Computed values

Q: What does r2SCAN give for substitutional Ga on the W site in amorphous W50Si20N30 (mean over sites) (remark: not checked against measurements; a learned potential made the glass; some hops differ from the host atom's; only 2 sites gave a value; sites were chosen for an easy hop of the host's atom)?
A: The energy gained on bringing a W vacancy from far away to a neighbouring site is 0.47 eV and the relative activation energy for vacancy hopping vs W (barrier difference less binding) is -1.72 eV.

Q: What does PBEsol on r2SCAN geometries give for K on W's site in amorphous W39Si23N38 (mean over sites) (remark: not checked against measurements; a learned potential made the glass; some hops differ from the host atom's; only 2 sites gave a value; sites were chosen for an easy hop of the host's atom)?
A: The energy gained on bringing a W vacancy from far away to a neighbouring site is 0.07 eV.

Task: estimate the RPBE on r2SCAN geometries result for substitutional Be on the W site in amorphous W64B20N16 (mean over sites) (remark: not checked against measurements; a learned potential made the glass; sites were chosen for an easy hop of the host's atom).
Answer: energy gained on bringing a W vacancy from far away to a neighbouring site 0.03 eV, E_m into a neighbouring V_W 0.17 eV and relative activation energy for vacancy hopping vs W (barrier difference less binding) -0.61 eV

Q: What does r2SCAN give for substitutional Au on the W site in amorphous Ru46W28N26 (mean over sites) (remark: not checked against measurements; a learned potential made the glass; only 1 site gave a value; sites were chosen for an easy hop of the host's atom)?
A: The energy gained on bringing a W vacancy from far away to a neighbouring site is -0.80 eV and the relative activation energy for vacancy hopping vs W (barrier difference less binding) is 0.77 eV.